| Formula | Case | Functional | Remark | Result |
|---|---|---|---|---|
| O-deficient site (V_O) with added N close to the a-Al2O3/a-InGa3Zn2O8 interface | 0.3 angstroms inside the InGa3Zn2O8 (amorphous) from interface 1 | DFT-HSE06 | one site in one model; includes a wider rearrangement of the stack; a lower structure may be missing; a nearby site is lower; a lower state of another sort isn't counted; not checked against measurements | reaction energy for defect passivation using N2 molecules as source or sink of atoms, Fermi level at the middle of the amorphous InGa3Zn2O8 band gap (exothermic negative) 2.28 eV; energy of reaction for passivation from NH3 with 3/2 H2 given off, Fermi energy at midgap of amorphous InGa3Zn2O8 (negative = exothermic) 3.39 eV |
| oxygen-vacancy–nitrogen complex near the amorphous SiO2/amorphous InGaZnO4 interface (model no. 2) | 1.2 angstroms inside the InGaZnO4 (amorphous) from interface 1 | DFT-r2SCAN | one site in one model; the defect moves or rebonds away from this site; a nearby site is lower; a lower structure may be missing; not checked against measurements | reaction energy for defect passivation using N2 molecules as source or sink of atoms, Fermi level at the middle of the amorphous InGaZnO4 band gap (exothermic negative) 1.77 eV; energy of reaction for passivation from NH3 with 3/2 H2 given off, Fermi energy at midgap of amorphous InGaZnO4 (negative = exothermic) 2.76 eV |
| an O vacancy with added N near the interface of amorphous HfO2 on amorphous In3GaZn2O8 | 2.9 Å into the amorphous In3GaZn2O8 from interface 1 | HISS | one site in one model; includes a wider rearrangement of the stack; a lower structure may be missing; not checked against measurements | reaction energy for defect passivation using N2 molecules as source or sink of atoms, Fermi level at the middle of the amorphous In3GaZn2O8 band gap (exothermic negative) 3.07 eV; energy of reaction for passivation from NH3 with 3/2 H2 given off, Fermi energy at midgap of amorphous In3GaZn2O8 (negative = exothermic) 4.29 eV |
| an O vacancy with added N near the interface of amorphous Al2O3 on amorphous InGaZn4O7 | 1.0 Å into the amorphous InGaZn4O7 from interface 1 | DFT-r2SCAN | one site in one model; a lower structure may be missing; not checked against measurements | reaction energy for defect passivation using N2 molecules as source or sink of atoms, Fermi level at the middle of the amorphous InGaZn4O7 band gap (exothermic negative) 1.56 eV; energy of reaction for passivation from NH3 with 3/2 H2 given off, Fermi energy at midgap of amorphous InGaZn4O7 (negative = exothermic) 2.55 eV |
| O-deficient site (V_O) with added N close to the a-HfO2/a-InGa3Zn2O8 interface | 2.0 angstroms inside the HfO2 (amorphous) from interface 1 | HISS | one site in one model; includes a wider rearrangement of the stack; a lower structure may be missing; not checked against measurements | reaction energy for defect passivation using N2 molecules as source or sink of atoms, Fermi level at the middle of the amorphous InGa3Zn2O8 band gap (exothermic negative) -0.02 eV; energy of reaction for passivation from NH3 with 3/2 H2 given off, Fermi energy at midgap of amorphous InGa3Zn2O8 (negative = exothermic) 1.20 eV |
| O-deficient site (V_O) with added N close to the a-Al2O3/a-InGaZnO4 interface | 0.6 angstroms inside the Al2O3 (amorphous) from interface 1 | DFT-r2SCAN | one site in one model; a lower structure may be missing; includes a wider rearrangement of the stack; not checked against measurements | reaction energy for defect passivation using N2 molecules as source or sink of atoms, Fermi level at the middle of the amorphous InGaZnO4 band gap (exothermic negative) 3.66 eV; energy of reaction for passivation from NH3 with 3/2 H2 given off, Fermi energy at midgap of amorphous InGaZnO4 (negative = exothermic) 4.65 eV |